Q: What does PBEsol give for randomly placed Rh atoms on Ru sites in hexagonal Ru (P6₃/mmc, no. 194) (6.2 per 100 lattice sites)?
A: The typical Rh–Rh NN distance is 3.57 angstrom, the typical distance d(Rh–Ru) to the closest Ru atom is 2.63 angstrom and the typical Ru–Ru NN distance is 2.61 angstrom.